First-principles data

crystal; symmetry; system; method; result
lithium nickel arsenide (LiNi2As2); Fmmm; -; DFT (PBEsol); "density of states within about 0.4 eV of the Fermi level 0.570 states/eV per atom; highest zone-centre vibration of the computed cell 282.8 cm⁻¹"
Nb6Mo4CoRu; I4/mmm; -; SCAN+rVV10; "density of states within about 0.4 eV of the Fermi level 0.673 states/eV per atom; spin polarisation near the Fermi level 10.94 %; largest spin moment on one atom 1.655 μB"
ZrTiMnPd; P4mm; -; DFT-LDA; density of states within about 0.4 eV of the Fermi level 0.835 states/eV per atom
hP12-WB2; P6_3/mmc; -; r2SCAN meta-GGA; density of states within about 0.4 eV of the Fermi level 0.259 states/eV per atom
silver cadmium bismuth oxide (Ag3Cd2BiO6); C2/m; under biaxial strain of -3% in the (010) plane; r2SCAN meta-GGA; "density of states within about 0.4 eV of the Fermi level 0.165 states/eV per atom; energy relative to the unstrained cell 19.44 meV/atom; mean in-plane stress, positive in tension -6.677 GPa"
W-Mo compound W2Mo3; Fmmm; -; r2SCAN+SOC; density of states within about 0.4 eV of the Fermi level 0.505 states/eV per atom
Hf-Zr-Rh-Ga compound HfZr2Rh6Ga3; Immm; pressure: 7.5 GPa; r2SCAN+D3(BJ)+SOC; density of states within about 0.4 eV of the Fermi level 0.276 states/eV per atom
Ba4Zn3AgGe4; I-42m; -; MS2; density of states within about 0.4 eV of the Fermi level 0.351 states/eV per atom
W3HfSe4Te4; Pmm2; -; r2SCAN+rVV10; density of states within about 0.4 eV of the Fermi level 0.305 states/eV per atom
TaMo3Se7Te; P3m1; pressure: 3 GPa; r2SCAN+D3(BJ); density of states within about 0.4 eV of the Fermi level 0.216 states/eV per atom
V-Sn compound VSn; I4/mmm; -; r2SCAN+SOC; density of states within about 0.4 eV of the Fermi level 0.692 states/eV per atom
hafnium zirconium germanide (HfZrGe2); Pm; -; HSE06 hybrid DFT; "density of states within about 0.4 eV of the Fermi level 0.289 states/eV per atom; highest zone-centre vibration of the computed cell 269.5 cm⁻¹; energy of mixing from ZrGe and HfGe in the Cmcm structure -0.270 meV/atom"
Cu-Ag-Au compound Cu10AgAu; C2/m; -; LDA (VWN); density of states within about 0.4 eV of the Fermi level 0.305 states/eV per atom
WMo2O8; P-3m1; +1.5% biaxial strain in the (0001) plane; r2SCAN+rVV10; "density of states within about 0.4 eV of the Fermi level 0.285 states/eV per atom; energy relative to the unstrained cell 3.006 meV/atom; mean in-plane stress, positive in tension 2.148 GPa"
barium iron lead sulfide (Ba3Fe2PbS9); P-3m1; -; r2SCAN-L; "density of states within about 0.4 eV of the Fermi level 0.596 states/eV per atom; spin polarisation near the Fermi level -28.09 %; largest spin moment on one atom 2.593 μB"
Mn2AgAl3; P4/mmm; -; HSE06 hybrid DFT; "density of states within about 0.4 eV of the Fermi level 0.292 states/eV per atom; spin polarisation near the Fermi level -25.62 %; largest spin moment on one atom 3.797 μB"
hafnium zirconium nitride (HfZr5N6); P4/mmm; -; HSE06 hybrid DFT; density of states within about 0.4 eV of the Fermi level 0.274 states/eV per atom
molybdenum tungsten germanide (MoWGe4); Cmmm; -; r2SCAN meta-GGA; "density of states within about 0.4 eV of the Fermi level 0.213 states/eV per atom; highest zone-centre vibration of the computed cell 267.8 cm⁻¹; energy of mixing from WGe2 and MoGe2 in the I4/mmm structure -1.907 meV/atom"
tantalum niobium carbide (TaNb5C3); Cm; -; HISS; "density of states within about 0.4 eV of the Fermi level 0.305 states/eV per atom; energy of mixing from Nb2C and Ta2C in the P-31m structure -1.964 meV/atom"
Cr-Al compound CrAl3; I4/mmm; -; r2SCAN meta-GGA; "density of states within about 0.4 eV of the Fermi level 0.297 states/eV per atom; largest spin moment on one atom 2.882 μB"
tungsten aluminum carbide (W8Al3C); P422; -; DFT (PBEsol); density of states within about 0.4 eV of the Fermi level 0.629 states/eV per atom
Hf-Ta-In compound Hf3TaIn8; I4/mmm; -; r2SCAN meta-GGA; "density of states within about 0.4 eV of the Fermi level 0.543 states/eV per atom; highest zone-centre vibration of the computed cell 164.2 cm⁻¹; energy of mixing from HfIn2 and TaIn2 in the P4/mmm structure 1.205 meV/atom"
manganese gold nitride (Mn3AuN); P-4m2; -; optB88-vdW; "density of states within about 0.4 eV of the Fermi level 0.936 states/eV per atom; largest spin moment on one atom 2.880 μB"
NbSi5C6; P3m1; -; HSE06 hybrid DFT; density of states within about 0.4 eV of the Fermi level 0.146 states/eV per atom